Task: estimate the HSE06 + transition-state theory with r²SCAN prefactors result for H interstitial in amorphous In-Ga-O (In:Ga = 3:1) (remark: a learned potential made the glass; the activation energy is too high, to judge by measurements).
Answer: standard deviation over samples of the activation energy of the defect's diffusivity (charge +1, 100 to 400 °C) 0.22 eV

Q: What does r2SCAN meta-GGA give for H trapped at a vacancy in Ta [Im-3m] (vacancies in equilibrium, under 1 bar of H2, if no compound forms) (remark: not checked against measurements)?
A: The log10 of the solubility in H atoms per host atom (100 °C) is -33.1, the log10 of the solubility in H atoms per host atom (400 °C) is -19.4 and the log10 of the solubility in H atoms per host atom (800 °C) is -13.0.

Task: estimate the CCSD(T)//ωB97X-D3(BJ) result for the gas-phase oxidative addition RhCl(CO) + HCl → RhHCl2(CO) (remark: the same calculation in ωB97M-V missed its lab check on activation energies; its basis overbinds saddles with such heavy atoms, so the barrier is probably too low).
Answer: activation enthalpy at 298 K (from separated reactants, triplet path) 36.0 kJ/mol

Q: What does rev-vdW-DF2 with HSE06 band edges give for indium replacing zirconium (In_Zr) in ordered Hf0.5Zr0.5O2 [P-1, No. 2] (ordered alloy, elemental reference states for all atomic chemical potentials) (remark: not checked against measurements)?
A: The formation energy with Fermi level in mid gap is 6.27 eV and the most stable charge with Fermi level in mid gap is -1 e.

Q: What does HSE06 on r²SCAN+rVV10 geometries give for Ca:ZrO2 in the antipolar Pbca phase, 3.12 cation% Ca, with compensating V_O on 1.56% of O sites (epitaxially strained to the (111) plane of the polar phase at -1% biaxial strain, in its own lowest-energy orientation, single Zr31CaO63 SQS) (remark: not checked against measurements)?
A: The highest filled level relative to the polar Pca21 film's (aligned at the anions) is -0.12 eV and the lowest empty level relative to the polar Pca21 film's (aligned at the anions) is 0.06 eV.

Q: What does r2SCAN meta-GGA give for slip by 1/6[11-2] on (111) in GaP [F-43m, No. 216] (glide-set plane, 2% in-plane biaxial tension)?
A: The slip vector length is 2.270 Å.

Q: What does HSE06 hybrid DFT give for an Al atom (bonded to 4 O at 1.75 to 1.80 Å; 2.3 Å into the amorphous Al2O3 from the interface) in a stack of Al2O3 on As-terminated GaAs(001) (remark: one small model of the interface)?
A: The intrinsic-atomic-orbital (IAO) charge of Al (ground state) is 1.35 e.

Q: What does LAK on r²SCAN geometries give for an O atom (bonded to 1 In, 1 Ga and 1 Zn; 1.77 Å from the defect) at an O vacancy (charge +2; the missing O was bonded to 2 Ga and 1 Zn; nearest metals Zn at 2.1 Å, Ga at 2.3 Å, Ga at 2.8 Å, Zn at 3.1 Å and In at 3.1 Å) in amorphous InGaZnO_x (In/Ga/Zn molar ratio 2/1/2) (remark: such values missed their lab check; a learned potential made the glass)?
A: The quadrupole coupling C_Q of ¹⁷O is 4.82 MHz.